DFT results

* reaction Co(EtCp)* + H* → Co* + EtCpH* on Co(0001), EtCpH: 1-ethylcyclopentadiene: RPBE//rev-vdW-DF2 (remark: only an estimate, as no saddle converged) activation energy relative to the separately adsorbed reactants 2.87 eV
* Cr(CO)6/Si(111):H, with each top-layer Si bonded to a single H, intact molecule, surface coverage 0.87 nm^-2: rev-vdW-DF2//r²SCAN+rVV10 (remark: not checked against measurements) adsorption energy, defined as E(adsorbate/surface) − E(surface) − E(free adsorbate) -0.27 eV